Mg₁₀TlAl [C2]
functional: revTPSS
density of states within about 0.4 eV of the Fermi energy: 0.395 states/eV per atom

Cd3SSeTe [Cm], Cm order with 57% unlike pairs
functional: PBE+D3(BJ)
heat of formation: -0.50 eV atom⁻¹

Mg₄ZrSnSi₂N₈ [P1]
functional: PET-OMAD-S (machine-learned potential)
remark: without LO-TO splitting
top zone-centre optical mode: 857 cm^-1

Hf₃Si₃N₈ [Pm], using the Ge₃Si₃N₈ cell parameters
functional: GGA-PBE
effective mass of electrons: 0.77 m0